DFT results

The (001) surface plane of ordered Zr0.5Ti0.5O2 in C2/m (21.7 Å thin film) was studied in WC, where its IP equals 6.24 eV. The (11-20) surface plane of In4HgP4S in R3m (8.3 Å thin film) was studied in revTPSS, where its IP equals 5.39 eV. Within HSE06, the (110) surface plane of Co2RhRb2S4 in Fmmm (7.4 Å thin film) is found to have an IP of 4.14 eV. Within PBEsol, the (11-20) surface plane of Zn3MgSe3Te in R3m (8.2 Å thin film) is found to have an IP of 5.63 eV. Within HISS, a nanosheet of ordered GaSe0.5S0.5 in P2/m (2-layer) is found to have an IP of 6.45 eV. The (11-20) surface of Mg2Cd3Se3Te2 in R3m (6.6 Å film) was studied in HISS, where its IP equals 6.31 eV. Within PBEsol, the (010) surface plane of AlBiTe3 in P21/m (12.4 Å thin film) is found to have an IP of 5.14 eV. Within PBEsol, a (11-20) thin film of AuAgCa2As2 (approximately 9 Å thick) is found to have an IP of 4.09 eV. Within BEEF-vdW, a nanosheet of Bi2PbS4 in R-3m (layer number N = 1) is found to have an IP of 6.77 eV. The (100) surface plane of PtCaH4 in Immm (5.8 Å thin film) was studied in PBEsol, where its IP equals 4.92 eV. Within r2SCAN+D3(BJ), a sheet of KSnFBr2 in P21/m (1 layer) is found to have an IP of 6.14 eV. A nanosheet of SbSe2 in C2/m (4-layer) was studied in r2SCAN+D3(BJ), where its IP equals 4.94 eV. The (010) surface of CaLaCuTe3 in P21/m (4.3 Å film) was studied in HSE03, where its IP equals 5.55 eV. Within SCAN, a nanosheet of Pt3S2Te4 is found to have an IP of 4.78 eV. Within LDA, the (100) surface plane of Cu2SiS3 in Cmc21 (5.4 Å thin film) is found to have an IP of 5.45 eV. A nanosheet of InAuTe2 in Pccm (2-layer) was studied in r2SCAN+D3(BJ), where its IP equals 5.56 eV. Within r²SCAN, the (110) surface plane of Bi2SnMg in I-42d (7.1 Å thin film) is found to have an IP of 4.59 eV. The (001) surface plane of FeLaF6 in Fm-3m (8.5 Å thin film) was studied in PBEsol, where its IP equals 7.23 eV. Within PBEsol, the (010) surface of SrO2 in Immm (10.9 Å film) is found to have an IP of 3.69 eV. Within HSE06, a (010) thin film of AlAg2F5 (≈14-Å-thick layer, indices in the ordered crystal's lattice basis) is found to have an IP of 8.08 eV. Within PBEsol, a (110) thin film of BiTl5Te4 (thickness: approx. 9 Å, indexing: ordered cell, substitution: Ag for outermost Tl) is found to have an IP of 4.77 eV. A sheet of In3GaTe4 was studied in PBEsol+D3(BJ) (remark: doubtful), where its IP equals 5.19 eV. Within SCAN+rVV10, the (100) surface plane of PtK2Sb2 in Cmcm (13.8 Å thin film) is found to have an IP of 2.99 eV. Within r²SCAN, the (001) surface plane of β-OsP4 (18.7 Å thin film) is found to have an IP of 5.30 eV.